Simulation summary

Q: What does HSE06 hybrid DFT give for Ge_Ga-N_i in GaN (net spin moment: 1 μB for charge +1, 0 μB for charge 0) (remark: such values missed their lab check)?
A: The luminescence band width at 0 K for capture of an electron by the defect with charge +1 is 0.43 eV.

Task: estimate the r2SCAN meta-GGA result for Hf migration by the vacancy mechanism in Zr (P63/mmc) (on Zr's site, paired with a vacancy of Zr) (remark: not checked against measurements).
Answer: migration energy in the (001) plane 0.95 eV, upper bound on the barrier to 3D long-range migration, Em 1.05 eV, E_saddle,max (solute hops) − E_min (solute–vacancy pair) 0.95 eV and vacancy–solute binding energy, positive for attraction 0.01 eV

Task: estimate the PBEsol ΔSCF on r²SCAN+rVV10 geometries result for a Zr atom (in C2H6NZr; bonded to N, and to 4 O of the surface) of the adsorbed product of the step O-H* + (O)2Zr(NMe2)2* → (O)3Zr(NMe2)* + HNMe2 (earlier: Zr(NMe2)4 binds at O-H and loses NMe2 as HNMe2, then the grafted group loses NMe2 as HNMe2 to another O-H) on hydroxylated monoclinic ZrO2(-111), with 4.5 bridging OH per nm² (coverage 0.75 per nm²) (remark: its lab check passed, but had no case like this; its calibration, in a metal, may not carry over; the product may have lower forms; less sure for a transition metal in a compound).
Answer: Zr 3d5/2 core ionization energy (relative to the vacuum level of the surface with no adsorbate, calibrated using one experimental peak) 184.74 eV

Task: estimate the RPBE//rev-vdW-DF2 result for Ru(dmbd)(CO)3 adsorbed on Al/Ru-terminated RuAl(110) (dmbd: 2,3-dimethylbutadiene) (remark: the same calculation in rev-vdW-DF2 missed its lab check; some starts fell apart, so it may be short-lived).
Answer: ΔE_ads (negative for stable adsorption) -0.41 eV and formation energy relative to Ru(s), CH4(g), H2O(g) and H2(g) 11.78 eV

Task: estimate the harmonic transition-state theory on optB88-vdW//rev-vdW-DF2 result for the reaction Rh(MeCp)(chd)* → Rh(cyclo[C(CH2)CHCHCHCH])(chd)* + H* on Rh(211) (chd: 1,3-cyclohexadiene) (remark: the same calculation in rev-vdW-DF2 missed its lab check on barriers; an adsorbate's ring lies on the surface, and has nearly left its metal).
Answer: 200 °C forward rate constant, log10(k/s⁻¹) 8.1, 300 °C forward rate constant, log10(k/s⁻¹) 8.9 and 400 °C forward rate constant, log10(k/s⁻¹) 9.5

Q: What does DD-r²SCAN give for In_Sn-Nb_Sn in rutile O2Sn (ground-state structure at each charge state q) (remark: not checked against measurements)?
A: The lowest principal value of the force dipole tensor at defect charge q = 0 (positive when it dilates the crystal) is 2.5 eV, the intermediate eigenvalue of the elastic dipole tensor in charge state 0 (positive for lattice expansion) is 2.6 eV and the P1 in the 0 charge state (elastic dipole principal values ordered P1 ≥ P2 ≥ P3, positive for dilatation of the crystal) is 4.1 eV.

Q: What does ωB97M-V/SMD//B3LYP-D4 give for neutral aqueous hydrolysis of SiF3–OSiH3 (a cluster mimicking SiO2) at the Si–O bond (4 additional explicit water molecules, pure water, associative mechanism) (remark: this method missed its lab check)?
A: The product complex (PC) electronic energy relative to infinitely separated reactants is -46.7 kJ mol⁻¹.

Task: estimate the r²SCAN+rVV10 result for the reaction Ni(C2H5)* + F* + C2H6(g) → Ni(C2H5)2* + HF(g) at a top Ni atom (originally bonded to 5 F) on NiF2(110) facet (1.20 nm² surface cell) (remark: not checked against measurements; electrons also move or pair).
Answer: ΔE_uptake of the ligand 2.47 eV

Q: What does RPBE-D3//r²SCAN+rVV10 give for aniline adsorbed on bare zinc-blende ZnS(110) (coverage 0.82 per nm², intact) (remark: the same calculation in r2SCAN+rVV10 missed its lab check)?
A: The binding energy to the surface (negative if bound) is -1.21 eV.

Q: What does TASK give for an Al vacancy near the interface of pseudomorphic Al0.25Ga0.75N on GaN(0001) (6.1 Å into the Al0.25Ga0.75N from interface 2, the N face, (000-1), of GaN against Al0.25Ga0.75N, at a site bonded to 4 N) (remark: one site in one model; one charge is only metastable; a broken-symmetry spin state; the same calculation in HSE06 missed its lab check)?
A: The trap energy ET − EV for the +1/0 transition, with respect to the GaN valence band is -0.03 eV.

Q: What does HSE06 hybrid DFT give for P_Te in CdTe (ground-state structure at each charge state q) (remark: not checked against measurements)?
A: The one third of the trace of the isotropic elastic dipole tensor, Tr(P)/3, in the -1 charge state with the Fermi energy at the valence-band edge (positive if the defect expands the lattice) is -5.7 eV.

Q: What does PBEsol on r²SCAN geometries give for Si_Mo in cubic AlMo3 (Pm-3n, No. 223) (chemical potentials bounded by the elemental phases or spontaneous vacancy formation, competing compounds not considered) (remark: not checked against measurements)?
A: The solution energy of Si under Mo-rich conditions, relative to bulk Si is 0.88 eV and the solution energy of Si under Al-rich conditions, relative to bulk Si is 0.56 eV.

Q: What does HSE06 hybrid DFT give for Sn_Hf-Y_Hf in m-HfO2 (charge state 0, total spin 1/2, approximate point group C1)?
A: The sum of Hf atomic spin populations is -0.03 electrons, the sum of O atomic spin populations is 1.02 electrons, the sum of Sn atomic spin populations is -0.01 electrons and the sum of Y atomic spin populations is 0.01 electrons.

Task: estimate the BEEF-vdW on rescaled rev-vdW-DF2 geometries result for substitutional Sb on the Si site 2.3 Å below the Mo/Si-terminated (110) surface of tetragonal MoSi2 (remark: the same calculation in rev-vdW-DF2 missed its lab check on pure metals).
Answer: substitutional impurity formation energy (μ_Sb set by gaseous SbH3 minus 3/2 H2, μ_Si by bulk solid Si) 0.85 eV and energy of segregation from the corresponding site 4.5 Å deep to this site (negative if favorable) -0.01 eV

Task: estimate the HSE06 ΔSCF on r²SCAN+rVV10 geometries result for a C atom (in a molecule with no bond to the surface; bonded to 2 N) of intact adsorbed 1,3-dimethylimidazol-2-ylidene on hydroxylated α-Al2O3(0001), with 15.3 bridging OH per nm² (coverage 0.73 per nm²).
Answer: C 1s core ionization energy (relative to the vacuum level of the surface with no adsorbate, calibrated using one experimental peak) 289.98 eV

Task: estimate the harmonic transition-state theory on r²SCAN+rVV10//rev-vdW-DF2 result for the reaction Ni(CH2CHCH2)(Cp)* → Ni(CH2CCH2)(Cp)* + H* on Ni-terminated δ-Ni2Si(100) (axes b < a < c) precovered with 4.8 I per nm² (surface cell area 1.05 nm²) (remark: the same calculation in rev-vdW-DF2 missed its lab check on clean surfaces' barriers; the barrier may be too high, as the path starts above the reactants' lowest state; the layer rearranges into a higher form than its reference, and a lower one may exist; a lower path may have been missed; any barrier to entering the layer is left out; may be too fast, as any rise to the separated fragments isn't counted).
Answer: log10 of the reactive sticking coefficient at 300 °C, neglecting site blocking by the layer -5.4

Q: What does r2SCAN meta-GGA give for an O atom (bonded to 3 Ga; 2.62 Å from the defect) at an O vacancy holding one H (charge -1; as H on metal; the missing O was bonded to 2 Ga and 1 Zn; nearest metals Ga at 1.3 Å, Ga at 1.7 Å, Zn at 2.1 Å, Ga at 3.0 Å and Ga at 3.5 Å) in amorphous oxide with a metal composition of In:Ga:Zn = 1:4:1 (remark: not checked against measurements; a learned potential made the glass; metals trap two of the electrons, and in HSE06 such forms are almost never as stable as charge +1; without the cell's charged background, about 0.2 eV higher per unit of positive charge; with the core hole its sign may differ)?
A: The O 1s XPS binding energy shift (initial-state approximation) referenced to the mean of all O sites in the defect-free film is 0.08 eV and the initial-state O 1s core-level shift (CLS) from the same atom's binding energy in the pristine structure is 0.26 eV.

Task: estimate the r2SCAN meta-GGA result for F at the Σ5 (001) twist grain boundary in fcc Cu (one solute atom per 0.64 nm²) (remark: this method missed its lab check).
Answer: segregation energy at the most stable site, relative to a substitutional site in bulk Cu (negative = favorable segregation) -0.75 eV

Task: estimate the r²SCAN+rVV10 result for a bilayer of HfSSe (S-Hf-Se from the bottom) with its upper layer shifted 5/12 of the cell's long diagonal from AbC CaB stacking (A/B/C lettering from the lowest plane up, upper case for anions, AbC AbC at a shift of 1/3) (remark: not checked against measurements).
Answer: relative energy with respect to AbC AbC stacking 11.25 meV per unit cell, d_int (distance between the layers' facing atomic planes) 3.152 Å and electrostatic potential jump from the vacuum below to the vacuum above -90.4 mV

Q: What does r2SCAN meta-GGA give for a Ga atom (neighbours O at 1.79, 1.83 and 1.90 Å; H at 1.68 Å; nearest metal Ga at 2.89 Å; 1.68 Å from the defect) at an O vacancy holding one H (charge +1; as H on metal; the missing O was bonded to 2 In and 2 Ga; nearest metals Ga at 1.8 Å, Ga at 2.1 Å, In at 2.5 Å, In at 2.6 Å and In at 3.6 Å) in amorphous oxide with a metal composition of In:Ga:Zn = 3:2:1 (remark: not checked against measurements; a learned potential made the glass; without the cell's charged background, about 0.2 eV higher per unit of positive charge; with the core hole its sign may differ)?
A: The Ga 1s XPS binding energy shift (initial-state approximation) referenced to the mean of all Ga sites in the defect-free film is 0.63 eV and the initial-state Ga 1s core-level shift (CLS) from the same atom's binding energy in the pristine structure is 0.51 eV.

Task: estimate the HSE06 hybrid DFT result for Ti_Al in rhombohedral perovskite AlLaO3 (net spin moment: 0 μB for charge +1, 1 μB for charge 0) (remark: such values missed their lab check).
Answer: structural relaxation energy of the q = +1 state from the atomic positions of the q = 0 state 1.04 eV, Huang–Rhys factor for lattice relaxation after the charge-state change 0 → +1, evaluated in charge state +1 22, effective phonon energy at charge +1, +1/0 configuration coordinate 41 meV, structural relaxation energy of the q = 0 state from the atomic positions of the q = +1 state 1.03 eV, Huang–Rhys factor for lattice relaxation after the charge-state change +1 → 0, evaluated in charge state 0 22 and effective phonon energy at charge 0, +1/0 configuration coordinate 41 meV

Task: estimate the harmonic transition-state theory on RPBE//rev-vdW-DF2 result for the reaction Ir(CH2CHCHCH2)(Cp)* → Ir(CH2CHCCH2)(Cp)* + H* on Ir(111) precovered with 5.6 NH per nm² (surface cell area 1.61 nm²) (remark: the layer has a lower arrangement that the search missed; counts from the reactant's rearranged layer; the top may be too high, as its layer is in a higher form than the reactant's; the search may have missed a lower arrangement of the layer; any barrier to entering the layer is left out; may be too fast, as any rise to the separated fragments isn't counted).
Answer: log10 of the reactive sticking coefficient at 300 °C, neglecting site blocking by the layer -20.1

Task: estimate the r²SCAN+rVV10 result for perovskite BaZrO3 with 1 Ga for Zr and 1 F for O in 8 formula units (lowest arrangement found, stress-free, space group P4) (remark: not checked against measurements).
Answer: average Ba bond length 2.944 Å, min. Ba bond length 2.859 Å, CN_eff(Ba) 11.9, maximum Ba displacement from the ideal position 0.06 Å, average Zr bond length 2.091 Å and min. Zr bond length 1.984 Å

Task: estimate the HSE06 hybrid DFT result for Ag_Zn-N_O in OZn (charge +3, spin 1/2, about Cs symmetry, nucleus: O with 3 Zn at 1.93 to 2.02 Å and 1 Ag at 2.00 Å, 3.11 Å from the atom with the most spin, mean of 2 alike).
Answer: PAW-sphere p spin population of the atom -0.039 electrons

Task: estimate the r²SCAN+rVV10 result for planar-constrained hexagonal h-Al0.75Sc0.25N doped with Hf on 6.25% of cation sites and charge-balanced by 2.08% cation vacancies (in-plane lattice fixed to that of wurtzite (0001) at -3% biaxial strain, one Al32Sc12Hf3N48 special quasirandom structure).
Answer: cell volume normalized per cation site 20.50 Å³, lattice constant ratio (c/a) 1.478 and in-plane film stress, averaged over the two in-plane directions (tensile > 0) -38.5 GPa

Q: What does PBEsol on r²SCAN geometries give for Re_i in orthorhombic RhSi (Pnma, No. 62) (remark: not checked against measurements; it pushes an atom of Rh off its site)?
A: The solution energy of Re relative to bulk Re is 4.11 eV.

Q: What does ωB97M-V/SMD//B3LYP-D4 give for acid hydrolysis of the Zr–O bond in the ZrO2 cluster model Zr(OH)3-OZr(OH)3 by aqueous H3O⁺ (6 extra explicit H2O, [etchant] = 1 M, hydrolysis pathway) (remark: this method missed its lab check; the change with temperature is unreliable; the metal has fewer neighbors than in many solids, so may react far more easily than its film; the metal may hold too few waters; ωB97M-V's barriers on metals are below measured ones; forms with a further bridge, which can be much lower, were left out)?
A: The effective activation Gibbs energy at 80 °C (maximum rise above the lowest preceding minimum, reactants included) is 63.7 kJ mol⁻¹, the log10 of the per-bond transition state theory rate in s⁻¹ at 80 °C in 1 M etchant is 3.4, the effective activation Gibbs energy at 160 °C (maximum rise above the lowest preceding minimum, reactants included) is 64.5 kJ mol⁻¹ and the log10 of the per-bond transition state theory rate in s⁻¹ at 160 °C in 1 M etchant is 5.2.

Task: estimate the r²SCAN with HSE06 band edges result for Au_Ti in rhombohedral O6Pb2TiZr (R3m, No. 160) (remark: spin-orbit coupling matters here, and is left out; less sure for a partly filled d or f shell; a charge may not be stable; the host's gap is unsure).
Answer: (1+/0) defect level above the top of the valence band 1.47 eV, (1+/0) defect level below the bottom of the conduction band 2.41 eV, (0/1-) defect level above the top of the valence band 1.47 eV and (0/1-) defect level below the bottom of the conduction band 2.41 eV

Task: estimate the r²SCAN+rVV10 result for the reaction Ga(CH3)2* + H* → GaCH3* + CH4(g) (elimination from an adsorbed fragment; the group's CH3 leaves with the other site's H, and its Ga atom bonds to that site) at the two atoms of one dimer (Si-Ga(CH3)2 and Si-H) on Si(001) 2x1 (rest of the surface covered with H) (2.36 nm² supercell) (remark: its k-points omit Γ, so the gap may be too wide).
Answer: lowest unoccupied eigenvalue of the final-state slab (E_vac = 0, any gas-phase product removed) -3.38 eV

Q: What does HSE06 on r²SCAN geometries give for a Zn atom (bonded to 4 O at 1.90 to 2.29 Å) in amorphous GaZnO_x (Ga/Zn = 1/1) (defect-free, melt-quenched sample 3) (remark: such values missed their lab check; a learned potential made the glass)?
A: The C_Q (e²qQ/h) of ⁶⁷Zn is 35.0 MHz.

Q: What does HSE06 hybrid DFT give for an N dangling bond (backed by two Si) near the interface of Si3N4 on Si(001) (1.6 Å into the amorphous Si3N4 from interface 1, total charge 0, reaction: N-H → bare N + H in a nearby bond) (remark: one path at one site in one model; the bonds that change differ from those named; not checked against measurements)?
A: The barrier for the forward reaction is 2.40 eV.

Task: estimate the LAK on r²SCAN geometries result for P6_3mc InN with a substitutional Se_N concentration of 4.5×10²⁰ cm⁻³ (1.39% of N sites) (periodic charge-neutral doping, pristine r2SCAN lattice constants, SOC not included) (remark: the same calculation in HSE06 missed its lab check).
Answer: Moss–Burstein shift from rigid-band filling of the pure host to the same electron concentration 1.280 eV, electron optical mass (pristine host, rigid-band model, same carrier concentration) 0.325 m_e and bare plasma energy for the same number of electrons in the rigid bands of the undoped host 1.37 eV